Computed values

a-InGaZnO4 at a low density of 5.53 g/cm³, Zn atom (neighbours O at 2.01, 2.02, 2.03 and 2.47 Å; H at 1.71 Å; nearest metal Zn at 2.81 Å; 1.71 Å from the defect) at interstitial H (charge -1; as H on metal; nearest metals Zn at 1.7 Å, In at 1.9 Å, Zn at 2.9 Å, In at 2.9 Å and In at 3.4 Å) | r²SCAN ΔSCF (remark: not checked against measurements; a learned potential made the glass; usually not the lowest form at this charge; without the cell's charged background, about 0.2 eV higher per unit of positive charge) | Zn 2p core-level shift (CLS) from the mean Zn binding energy in the pristine film 0.53 eV